DFT results

A neutral oxygen-site vacancy (site 3 of 8) in ordered Cd0.25Zn0.75O [No. 156] (48-atom supercell, elemental reference states) was studied in r2SCAN+D3(BJ), where its E_f equals 4.27 eV.
AsPRu(100) surface [No. 31] (thickness t = 4.4 Å) was studied in HSE06 (remark: doubtful: the step to a band edge, which was taken from another method's bands, may not hold here), where its computed E_g equals 0.00 eV. Experimentally, bulk AsPRu (phase not stated) has a band gap of 0.8 eV.
ordered Ta0.8Nb0.2C [No. 166] was studied in r2SCAN, where its cell length a equals 3.161 angstrom and its unit-cell edge length c equals 38.72 angstrom.
An atomically thin sheet of ordered In0.5Ga0.5S [No. 160] (1 monolayer) was studied in PBE+D3 (remark: doubtful: it includes the strain energy of another functional's geometry), where its E_f equals -0.59 eV per atom.
A neutral Sb vacancy (site 1 of 2) in Ga3AsSb2 [P3m1] (24-atom cell, from the pure elements) was studied in PET-OMat-S (machine-learned potential), where its E_f equals 2.42 eV.
Fe2N3V(11-20) surface [No. 156] (thickness t = 6.0 Å) was studied in PBEsol, where its mean nearest-neighbor separation equals 1.777 angstrom, its z_max − z_min of the slab's atomic positions equals 4.735 angstrom and its closest atom–atom distance equals 1.718 angstrom.
A neutral gold-site vacancy in AuCrS2 [No. 166] (28 atoms/cell) was studied in PBE, where its total spin moment per cell equals 20 μB and its maximum site-projected spin moment equals 2.831 μB.
Silver substituting for tungsten in Mo2Si4WZr [No. 25] (substituted fraction x = 1/4) was studied in SevenNet-0 (machine-learned potential), where its ΔE_sub equals 1.40 eV.
A neutral nitrogen-site vacancy (next to 3 Hf and 2 Mo) in HfMoN2 [No. 187] (32 atoms/cell) was studied in PBEsol, where its DOS within ~0.4 eV of E_F equals 0.423 states/eV per atom.
Within PBEsol, carbon substituting for nitrogen (site 2 of 3) in Al2Ga4N3P3 [No. 8] (11.1% C substitution) (remark: doubtful) is found to have a DOS within ~0.4 eV of E_F of 0.089 states/eV per atom.
Within PBEsol, GeMgTe3 [No. 6] is found to have a cell length a of 9.855 angstrom, a b of 4.292 angstrom, a unit-cell edge length c of 13.63 angstrom, a density of 5.529 g/cm3, a mean nearest-neighbor separation of 2.809 angstrom and a conventional unit cell angle β of 90.91 degrees.
A (110) film of FeSbO4 (about 7 Å thick (on the ordered crystal's own axes)) was studied in PBE, where its conduction band minimum below the vacuum level equals 6.02 eV.
Neutral antisite magnesium on the gold sublattice in Au2MgO4Si [No. 164] (32-atom supercell, elemental reference states) was studied in PBE, where its E_f equals -4.50 eV.
Within PBE+D3(BJ), an atomically thin sheet of SSeTi [No. 156] (4L) is found to have a mean nearest-neighbor separation of 2.451 angstrom, a thickness between the outermost atoms of 20.32 angstrom and an average interlayer spacing of 5.772 angstrom.
Ge6Si [C2/m] was studied in r2SCAN, where its computed largest spacing between adjacent energy levels near the Fermi level equals 0.546 eV and its computed energy separation between the highest filled and lowest empty states equals 0.546 eV.
A neutral indium-site vacancy (site 3 of 4) in GaIn2N3 [No. 156] (36 atoms/cell) was studied in rSCAN, where its maximum site-projected spin moment equals 0.549 μB.